Simulation summary

| Formula | Symmetry | Case | Theory | Remark | Result |
|---|---|---|---|---|---|
| Ge (germanium) | - | substitutional selenium (Se_Ge), at the measured lattice, charge +2, atom: Se with 4 Ge at 2.59 to 2.60 Å, part of the defect | r²SCAN ΔSCF | such values missed their lab check, which had only other elements; one k-point can split like atoms by about 0.3 eV | Se 3d initial-state CLS vs. Se_Ge (q = 0) 0.86 eV |
| diamond cubic Si | Fd-3m | Se on Si's site next to interstitial Cl, charge +1, atom: Se with 6 Si at 2.40 to 2.98 Å and 1 Cl at 2.69 Å, part of the defect | r²SCAN ΔSCF | such values missed their lab check, which had only other elements; one k-point can split like atoms by about 0.3 eV | Se 3d initial-state CLS vs. Se_Si (q = 0) -0.06 eV |